DFT results

## low-density a-InGaZnO4 model with ρ = 5.24 g·cm⁻³, O atom (bonded to 2 In and 1 Zn; 3.99 Å from the defect) at an O vacancy holding two H (charge 0; as two H on metals; the missing O was bonded to 2 Ga and 1 Zn; nearest metals Ga at 1.7 Å, Ga at 1.9 Å, Zn at 3.4 Å, In at 3.9 Å and Ga at 4.1 Å)
HSE06 on r2SCAN geometries results
remark: such values missed their lab check; a learned potential made the glass
quadrupole coupling C_Q of ¹⁷O: 5.71 MHz